Calculated properties

When thermal ALD of TiSi2 on Si-terminated C54-TiSi2(111) from TiBr4, then SiH3Cl (doses: 10 Pa for 2 s then 100 Pa for 10 s, with 5 s purges) is calculated with a mean-field microkinetic model on optB88-vdW//rev-vdW-DF2 (worse than guessing on published processes) (remark: this model missed its lab check; depends on steps whose barriers are unknown; some by-products' volatility is assumed; saturation is unsure, as dense layers rebuild the surface; no growth of TiSi2; that may be false, as this functional puts deposition too far uphill), the net Si growth per cycle at 100 °C is 0.00 atoms/nm², the net Ti growth per cycle at 100 °C is 0.00 atoms/nm², the net Si growth per cycle at 200 °C is 0.00 atoms/nm² and the net Ti growth per cycle at 200 °C is 0.00 atoms/nm².